First-principles data

defect complex of W_Ga and H near the interface of amorphous SiO₂ on amorphous InGaZnO₄, depth in a-InGaZnO₄ = 2.7 Å, relative to interface 1 / HSE06 hybrid DFT (remark: one site in one model; this method missed its lab check) / isotropic 183W hyperfine splitting constant of the atom bearing the most spin density, in the 0 charge state -109.0 MHz
defect complex of W_In and H near the interface of amorphous HfO₂ on amorphous In₃GaZn₂O₈, depth in a-In₃GaZn₂O₈ = 1.3 Å, relative to interface 1 / HSE06 hybrid DFT (remark: one site in one model; its depth differs with its charge; this method missed its lab check) / isotropic 183W hyperfine splitting constant of the atom bearing the most spin density, in the +3 charge state -4.0 MHz